First-principles data

According to r2SCAN+rVV10, NbOIBrCl [C2] has a b-axis hole mass m<sub>h</sub>,b of 1.1 mₑ and a hole effective mass m<sub>h</sub>* at 19° from the (001) normal of 39 mₑ. At the DFT-r2SCAN level, the lithium dysprosium holmium selenide Li<sub>3</sub>Dy<sub>2</sub>HoSe<sub>6</sub> [C2/m] shows an out-of-plane hole effective mass (⊥ ab) of 0.35 mₑ, an effective hole mass parallel to a of 1.8 mₑ and a b-axis hole mass m<sub>h</sub>,b of 1.8 mₑ.